Simulation summary

compound  space group  case  functional  remark  result
TiNb3Li4  R-3m, rhombohedral  substitutional manganese impurity at the lithium site (site 1 of 2), -1% biaxial strain in the (111) plane, 1/16 doping  LDA  -  mean density of states in a window of roughly ±0.4 eV centred on EF 0.640 states/eV per atom
Ge2BiGaTe5  P3m1, trigonal  substitutional bromine impurity at the tellurium site (site 4 of 5), doped with 20% bromine  LDA  -  mean density of states in a window of roughly ±0.4 eV centred on EF 0.293 states/eV per atom
Hf2CN  R-3m, rhombohedral  substitutional zirconium impurity at the hafnium site (next to 3 C and 3 N), biaxially strained by -0.5% in the (0001) plane ({111} in cubic notation), substituted fraction 1/16  PBEsol  -  mean density of states in a window of roughly ±0.4 eV centred on EF 0.243 states/eV per atom
SnSi3  P1, triclinic  -  PBEsol  -  mean density of states in a window of roughly ±0.4 eV centred on EF 0.149 states/eV per atom
B2 IrAl  Pm-3m  neutral Ir-on-Al antisite, 32-atom cell  PBE  -  mean density of states in a window of roughly ±0.4 eV centred on EF 0.360 states/eV per atom
AuGaAl  I-4m2, tetragonal  substitutional indium impurity at the gallium site, +4.5% biaxial strain in the (001) plane, 1/8 doping  SCAN  -  mean density of states in a window of roughly ±0.4 eV centred on EF 0.272 states/eV per atom
HfMoN2  P-6m2, hexagonal  -  PBE  -  mean density of states in a window of roughly ±0.4 eV centred on EF 0.412 states/eV per atom
CrMn2Te3  P-1, triclinic  substitutional indium impurity at the chromium site, 1 of 4 replaced  PBEsol  -  mean density of states in a window of roughly ±0.4 eV centred on EF 0.582 states/eV per atom; spin polarisation near the Fermi level -31.97 %; total spin moment per cell 6.657 μB; maximum local spin moment 3.865 μB
TiVMo2S8  P-1, triclinic  -  PBE  -  mean density of states in a window of roughly ±0.4 eV centred on EF 0.594 states/eV per atom; spin polarisation near the Fermi level 3.99 %; maximum local spin moment 0.592 μB
YB6  Pm-3m  La substituting for Y, 1 in 8  r2SCAN  -  mean density of states in a window of roughly ±0.4 eV centred on EF 0.121 states/eV per atom
Zr2Si  I4/mcm, tetragonal  substitutional tantalum impurity at the zirconium site, doped with 25% tantalum  PBEsol+SOC  -  mean density of states in a window of roughly ±0.4 eV centred on EF 0.464 states/eV per atom
Ta3Nb4VC6N2  Cm, monoclinic  -  RPBE  -  mean density of states in a window of roughly ±0.4 eV centred on EF 0.654 states/eV per atom
SnGe5  C2/m, monoclinic  substitutional arsenic impurity at the tin site, doped with 25% arsenic  r2SCAN  -  mean density of states in a window of roughly ±0.4 eV centred on EF 0.135 states/eV per atom
HfTe2  P-3m1, trigonal  neutral tellurium monovacancy, 27-site supercell  LDA  -  mean density of states in a window of roughly ±0.4 eV centred on EF 0.371 states/eV per atom
rock-salt NbC  Fm-3m  neutral Nb vacancy, 32-atom cell  WC  -  mean density of states in a window of roughly ±0.4 eV centred on EF 0.351 states/eV per atom
pyrite-type PtSb2  Pa-3  -  PBE  -  mean density of states in a window of roughly ±0.4 eV centred on EF 0.203 states/eV per atom
Hf4S2Se3Te3  P3m1, trigonal  neutral hafnium monovacancy (site 4 of 4), 36-site supercell  vdW-DF-cx  -  mean density of states in a window of roughly ±0.4 eV centred on EF 0.183 states/eV per atom
TaWSe4  -  two-dimensional (2D) nanosheet  r2SCAN  -  mean density of states in a window of roughly ±0.4 eV centred on EF 0.424 states/eV per atom
Ti4CN3  R-3m, rhombohedral  -  r2SCAN  -  mean density of states in a window of roughly ±0.4 eV centred on EF 0.350 states/eV per atom
RhPt2  P-3m1  under +1.5% of biaxial strain in the (0001) plane ({111} on the underlying cubic axes)  LDA  -  mean density of states in a window of roughly ±0.4 eV centred on EF 1.562 states/eV per atom
PtNiSi2  P4mm  Fe substituting for Pt, 1 in 8  r2SCAN  -  mean density of states in a window of roughly ±0.4 eV centred on EF 0.190 states/eV per atom
rutile-type RhO2  -  -  PBEsol  -  mean density of states in a window of roughly ±0.4 eV centred on EF 0.567 states/eV per atom
Bi2GaSbTe6  Cm, monoclinic  -  PBEsol  -  mean density of states in a window of roughly ±0.4 eV centred on EF 0.424 states/eV per atom
W2MoGe2Si4  Cm, monoclinic  substitutional antimony impurity at the germanium site (next to 1 Mo, 5 Si and 4 W), 1 of 6 replaced  WC  -  mean density of states in a window of roughly ±0.4 eV centred on EF 0.199 states/eV per atom
ZrTiWSi6  P2, monoclinic  -  PBEsol  -  mean density of states in a window of roughly ±0.4 eV centred on EF 0.286 states/eV per atom
FeB-type HfSi  Pnma  neutral Si vacancy, 32-atom cell  r2SCAN  -  mean density of states in a window of roughly ±0.4 eV centred on EF 0.382 states/eV per atom
ScZrGa2Ge2  Amm2  neutral Sc-on-Ge antisite (next to 4 Ga, 2 Ge, 4 Sc and 2 Zr), 36-atom cell  r2SCAN  -  mean density of states in a window of roughly ±0.4 eV centred on EF 0.443 states/eV per atom
C15 ZrMo2  -  substitutional hafnium impurity at the zirconium site, doped with 25% hafnium  LDA  -  mean density of states in a window of roughly ±0.4 eV centred on EF 0.614 states/eV per atom
VW3Ge2Si6  C2/m, monoclinic  -  PBE  -  mean density of states in a window of roughly ±0.4 eV centred on EF 0.252 states/eV per atom
TaWS2Se2  P-6m2, hexagonal  -  PBEsol  -  mean density of states in a window of roughly ±0.4 eV centred on EF 0.363 states/eV per atom
ZrCl  -  substitutional sulfur impurity at the chlorine site in a sheet, doped with 25% sulfur  PBE  doubtful  mean density of states in a window of roughly ±0.4 eV centred on EF 0.374 states/eV per atom
Cu6SnGe  Pmm2, orthorhombic  -  PBEsol  -  mean density of states in a window of roughly ±0.4 eV centred on EF 0.258 states/eV per atom